Mn4NI5 (I-4) was studied in r2SCAN+U+rVV10, where its largest site-resolved magnetic moment equals 3.88 μ_B, its saturation magnetization equals 0.00 T and its energy of the lowest non-ferromagnetic order relative to the ferromagnetic state equals -105 meV per magnetic atom.
tetragonal Sr₈Ni (I4̄m2) was studied in r²SCAN, where its largest site-resolved magnetic moment equals 0.21 μ_B, its saturation magnetization equals 0.01 T and its absolute DOS spin polarization at E_F equals 22 %.
Within r²SCAN, orthorhombic Sc₃FeC₄ (Immm) is found to have a largest site-resolved magnetic moment of 2.26 μ_B, a saturation magnetization of 0.06 T, an absolute DOS spin polarization at E_F of 5 % and an energy of the lowest non-ferromagnetic order relative to the ferromagnetic state of -42 meV per magnetic atom.
Within GGA-PBE, orthorhombic Li₅Cu₂O₄(O₂)₂ (Amm2) is found to have a largest site-resolved magnetic moment of 0.38 μ_B, a saturation magnetization of 0.05 T, an absolute DOS spin polarization at E_F of 74 % and an energy of the lowest non-ferromagnetic order relative to the ferromagnetic state of 22.4 meV per magnetic atom.
Within r2SCAN+U, monoclinic Ba₆Co₆O₁₇ (Cm) is found to have a largest site-resolved magnetic moment of 2.88 μ_B, a saturation magnetization of 0.00 T and an energy of the lowest non-ferromagnetic order relative to the ferromagnetic state of -38 meV per magnetic atom.
rhombohedral Cu₃Zn(OH)₆Cl₂ (R3̄m) was studied in r²SCAN (remark: the magnetic order is undecided), where its largest site-resolved magnetic moment equals 0.68 μ_B, its saturation magnetization equals 0.00 T and its energy of the lowest non-ferromagnetic order relative to the ferromagnetic state equals -26 meV per magnetic atom.
cubic KMnCl₃ was studied in r2SCAN+U+rVV10, where its largest site-resolved magnetic moment equals 4.43 μ_B, its saturation magnetization equals 0.00 T and its energy of the lowest non-ferromagnetic order relative to the ferromagnetic state equals -49 meV per magnetic atom. In experiments on KMnCl3 (orthorhombic, Pnma), the ordered moment is 3.78 μB (for Mn, 1.4 K).
Within r2SCAN+U, monoclinic AgMoO₂F₄ (C2/m) is found to have a largest site-resolved magnetic moment of 0.61 μ_B and a saturation magnetization of 0.10 T.
Within HSE06+D3, cubic K₂TcCl₆ (Fm3̄m) is found to have a largest site-resolved magnetic moment of 2.10 μ_B, a saturation magnetization of 0.00 T and an energy of the lowest non-ferromagnetic order relative to the ferromagnetic state of -10 meV per magnetic atom.
Within r2SCAN+U, rhombohedral ScMoO₃ (R3c) is found to have a largest site-resolved magnetic moment of 1.71 μ_B, a saturation magnetization of 0.00 T and an energy of the lowest non-ferromagnetic order relative to the ferromagnetic state of -38.4 meV per magnetic atom.
Within r²SCAN, orthorhombic Mn₂OCl₂ (Fdd2) is found to have a largest site-resolved magnetic moment of 3.98 μ_B, a saturation magnetization of 0.00 T and an energy of the lowest non-ferromagnetic order relative to the ferromagnetic state of -104.5 meV per magnetic atom.
Within r2SCAN+U, rhombohedral Na₃CoF₆ (R3̄) is found to have a largest site-resolved magnetic moment of 3.16 μ_B, a saturation magnetization of 0.00 T and an energy of the lowest non-ferromagnetic order relative to the ferromagnetic state of -1 meV per magnetic atom.
Within r²SCAN, tetragonal BaCuO₂ (P4/mmm) is found to have a largest site-resolved magnetic moment of 0.44 μ_B, a saturation magnetization of 0.00 T, an absolute DOS spin polarization at E_F of 0.0 % and an energy of the lowest non-ferromagnetic order relative to the ferromagnetic state of -20 meV per magnetic atom.
Within r2SCAN+U, tetragonal KLaCo₂O₅ (P4/mmm) is found to have a largest site-resolved magnetic moment of 2.71 μ_B, a saturation magnetization of 0.00 T and an energy of the lowest non-ferromagnetic order relative to the ferromagnetic state of -348 meV per magnetic atom.
Within r²SCAN, LiMnF4 (P21/c) is found to have a largest site-resolved magnetic moment of 3.22 μ_B, a saturation magnetization of 0.00 T and an energy of the lowest non-ferromagnetic order relative to the ferromagnetic state of -1 meV per magnetic atom.
YFe2 (P63/mmc) was studied in r²SCAN, where its largest site-resolved magnetic moment equals 2.66 μ_B, its saturation magnetization equals 0.89 T, its absolute DOS spin polarization at E_F equals 66 % and its energy of the lowest non-ferromagnetic order relative to the ferromagnetic state equals 10.6 meV per magnetic atom. Experiment gives YFe2 (cubic, Fd-3m) an ordered moment of 1.77 μB (for Fe, from net magnetization and neutron Y moment) and a saturation moment per atom of 0.967 μB (magnetization).
Y3Mn3In2Ga (P-62m) was studied in r²SCAN, where its largest site-resolved magnetic moment equals 4.09 μ_B, its saturation magnetization equals 0.00 T, its absolute DOS spin polarization at E_F equals 0.0 % and its energy of the lowest non-ferromagnetic order relative to the ferromagnetic state equals -170 meV per magnetic atom.
Within r2SCAN+rVV10, monoclinic Mn₂(NH₃)S₂ (P2₁/m) is found to have a largest site-resolved magnetic moment of 3.95 μ_B and a saturation magnetization of 0.00 T.
Within r²SCAN, cubic Fe₃TiS₄ (P4̄3m) is found to have a largest site-resolved magnetic moment of 3.18 μ_B, a saturation magnetization of 0.71 T and an energy of the lowest non-ferromagnetic order relative to the ferromagnetic state of 26.8 meV per magnetic atom.
Within r²SCAN, tetragonal Mn₂NH (P4/mmm) is found to have a largest site-resolved magnetic moment of 3.22 μ_B, a saturation magnetization of 0.07 T, an absolute DOS spin polarization at E_F of 22 % and an energy of the lowest non-ferromagnetic order relative to the ferromagnetic state of -161 meV per magnetic atom.
Within r²SCAN, FeTh2N4 (I4/mmm) is found to have a largest site-resolved magnetic moment of 2.33 μ_B, a saturation magnetization of 0.00 T, an absolute DOS spin polarization at E_F of 0.0 % and an energy of the lowest non-ferromagnetic order relative to the ferromagnetic state of -145 meV per magnetic atom.
cubic Cu₆FeO₈ (Fm3̄m) was studied in r²SCAN, where its largest site-resolved magnetic moment equals 3.98 μ_B, its saturation magnetization equals 0.25 T, its absolute DOS spin polarization at E_F equals 15 % and its energy of the lowest non-ferromagnetic order relative to the ferromagnetic state equals 34 meV per magnetic atom.
rhombohedral AgNiBr₃ (R3̄) was studied in r2SCAN+rVV10, where its largest site-resolved magnetic moment equals 1.52 μ_B, its saturation magnetization equals 0.00 T and its energy of the lowest non-ferromagnetic order relative to the ferromagnetic state equals -4 meV per magnetic atom.
Within r2SCAN+rVV10, tetragonal Fe₂CoPt (P4/mmm) is found to have a largest site-resolved magnetic moment of 3.17 μ_B, a saturation magnetization of 0.00 T, an absolute DOS spin polarization at E_F of 0.0 % and an energy of the lowest non-ferromagnetic order relative to the ferromagnetic state of -4 meV per magnetic atom.
Within r²SCAN, GdMg5Rh4 (P4/m) is found to have a largest site-resolved magnetic moment of 7.05 μ_B, a saturation magnetization of 0.00 T, an absolute DOS spin polarization at E_F of 0.0 % and an energy of the lowest non-ferromagnetic order relative to the ferromagnetic state of -3 meV per magnetic atom.
Within r²SCAN, LiAg2F6 (C2/c) is found to have a largest site-resolved magnetic moment of 0.49 μ_B, a saturation magnetization of 0.00 T and an energy of the lowest non-ferromagnetic order relative to the ferromagnetic state of -11 meV per magnetic atom.
Ba2FeOsO6 (Fm-3m) was studied in r2SCAN+U, where its largest site-resolved magnetic moment equals 3.96 μ_B, its saturation magnetization equals 0.00 T and its energy of the lowest non-ferromagnetic order relative to the ferromagnetic state equals -118.4 meV per magnetic atom.
Within r2SCAN+U, double perovskite Ca₂FeWO₆ is found to have a largest site-resolved magnetic moment of 3.92 μ_B, a saturation magnetization of 0.00 T and an energy of the lowest non-ferromagnetic order relative to the ferromagnetic state of -123.8 meV per magnetic atom.
Within r²SCAN, trigonal LaCmO₃ (P3m1) is found to have a largest site-resolved magnetic moment of 6.32 μ_B, a saturation magnetization of 0.00 T and an energy of the lowest non-ferromagnetic order relative to the ferromagnetic state of -12 meV per magnetic atom.
Within r2SCAN+U, MoTcF7 (C2) is found to have a largest site-resolved magnetic moment of 1.51 μ_B, a saturation magnetization of 0.00 T and an energy of the lowest non-ferromagnetic order relative to the ferromagnetic state of -45 meV per magnetic atom.
Within r²SCAN, hexagonal MnCoBe₄ (P6₃mc) is found to have a largest site-resolved magnetic moment of 3.13 μ_B, a saturation magnetization of 0.90 T, an absolute DOS spin polarization at E_F of 34 % and an energy of the lowest non-ferromagnetic order relative to the ferromagnetic state of 140 meV per magnetic atom.
Within HSE, orthorhombic Cs₂Mn₂CrSe₄ (Ibam) is found to have a largest site-resolved magnetic moment of 4.32 μ_B, a saturation magnetization of 0.00 T and an energy of the lowest non-ferromagnetic order relative to the ferromagnetic state of -151 meV per magnetic atom.